{"compound": "Sc6ZnTe2 (scandium zinc telluride)", "space_group": "P-62m", "method": "Meep, on r2SCAN", "polarization extinction ratio (PER) of the wire grid at 248 nm [dB]": 33.4, "transmission of the wire grid at 248 nm [%]": 44}
{"compound": "HgSn2Bi2 intermetallic", "space_group": "I4/mmm", "method": "Meep, on r2SCAN+rVV10", "polarization extinction ratio (PER) of the wire grid at 248 nm [dB]": 21.6, "transmission of the wire grid at 248 nm [%]": 57}